{"formula": "Zr2PbC MAX phase", "case": "r2SCAN-optimized geometry", "xc": "PBEsol + Boltzmann transport with a constant mean free path", "remark": "not checked against measurements", "orbital magnetoresistance with the field perpendicular to the current (three-axis average, field × mean free path = 100 T nm) [%]": 1.3, "orbital magnetoresistance with the field perpendicular to the current (three-axis average, field × mean free path = 1000 T nm) [%]": 36, "longitudinal Lorentz-force magnetoresistance Δρ/ρ0 (three-axis mean, B × mean free path = 100 T nm) [%]": 0.71, "longitudinal Lorentz-force magnetoresistance Δρ/ρ0 (three-axis mean, B × mean free path = 1000 T nm) [%]": 11}
{"formula": "bare Mo(110)", "case": "reaction Hacac → C5H7O2* + H* (by C-H scission; Hacac = acetylacetone (enol)), 1.12 nm² cell", "xc": "optB88-vdW//r2SCAN+rVV10", "remark": "r2SCAN+rVV10 missed its lab check on barriers", "ETS − EIS, with the adsorbed state as initial state (IS) [eV]": 0.23, "energy of the transition state with respect to the separated reactants [eV]": -2.20}
{"formula": "wurtzite gallium(III) nitride", "case": "Na_{Ga}, charge -2, defect conc. 1E20 cm-3, w/o free-carrier scattering", "xc": "HSE06 (partly with r2SCAN force constants) + T-matrix and Boltzmann transport", "remark": "the same calculation in r2SCAN missed its lab check on dopants that give free carriers; the defect's scattering is probably a little low", "average phonon-defect scattering rate at 1 THz [ns⁻¹]": 0.13, "average phonon-defect scattering rate at 1.5 THz [ns⁻¹]": 0.62, "average phonon-defect scattering rate at 2 THz [ns⁻¹]": 1.9, "average phonon-defect scattering rate at 3 THz [ns⁻¹]": 10, "average phonon-defect scattering rate at 4 THz [ns⁻¹]": 36, "average phonon-defect scattering rate at 6 THz [ns⁻¹]": 33}
{"formula": "hydroxylated monoclinic ZrO2(-111), with 4.5 bridging OH per nm²", "case": "HfCl4 adsorbed on a full inhibitor layer of trimethoxy(propyl)silane (bound by Si(nPr)(OMe)3 + H* → SiC5H13O2* + CH4O; 2.3 per nm²), less one molecule per cell,, 1.33 nm² cell", "xc": "optB88-vdW//r2SCAN+rVV10", "remark": "not checked against measurements", "molecular adsorption energy (negative if bound) [eV]": -3.04}
{"formula": "Cu2O(100) slab with 5.6 bridge-bonded OH per nm² (native Cu oxide model)", "case": "reaction Hf(NMe2)4 → Hf(NMe2)3* + NMe2* (Hf(NMe2)4 = tetrakis(dimethylamido)hafnium) at a full inhibitor layer of 3-hexyne (bound by hexyne + H* → C6H11*; 2.8 per nm²), less one molecule per cell,, 1.43 nm² supercell, gas pressure 10 Pa", "xc": "transition-state theory on r2SCAN+rVV10", "remark": "not checked against measurements; an unconfirmed saddle; with estimated vibrations", "log10 of the pre-exponential factor for the reaction from the adsorbed state in s⁻¹ at 250 °C": 8.6, "log k (base 10, k in s⁻¹) for the surface reaction from the adsorbed state at 250 °C": 0.4}
{"formula": "scandium trialuminide", "sg": "#221", "case": "free-standing (111) nanofilm (thickness 0.71 nm), slab of 3 atomic layers, ordered H adlayer (3.5 atoms/nm²) on the top surface, 300 K, transport along [10-1]", "xc": "RPBE on rescaled r2SCAN geometries", "remark": "not checked against measurements", "ballistic conductance per unit width G/W [G₀/nm]": 3.30, "ballistic conductance per unit cross-sectional area [×10¹⁵ S/m²]": 0.357, "(G_bal/A)/(G_bal/A)_bulk": 0.636, "bulk-normalized conductivity (CRTA, same τ as bulk)": 0.338, "fraction of the adsorbate-free film's ballistic conductance along the same lattice direction": 1.02}
{"formula": "interfacial In at coincident Mo(001)/TiN(001)", "case": "interfacial solute density of one atom per 0.79 nm², 8:9 surface cells in coincidence at 45°, TiN side strained by -0.7% and -0.7%", "xc": "r²SCAN", "remark": "this method missed its lab check; an idealized interface, with no sites tried inside the TiN", "Rice-Wang change in work of separation per solute atom, solute on the Mo fracture surface (negative if embrittling) [eV]": -1.35, "change in ideal work of separation per area, solute remaining on the Mo surface [J/m2]": -0.27}
{"formula": "complex of one oxygen vacancy and 2 fluorine atoms near the a-HfO2/a-InGa3Zn2O8 interface", "case": "at a depth of 0.1 Å in amorphous HfO2 from interface 2", "xc": "r²SCAN", "remark": "one site in one model; the defect moves or rebonds away from this site; a lower structure may be missing; includes a wider rearrangement of the stack; not checked against measurements", "total binding energy with respect to 2 isolated F atoms (positive = stable), Fermi level at the a-InGa3Zn2O8 valence band edge [eV]": 5.45}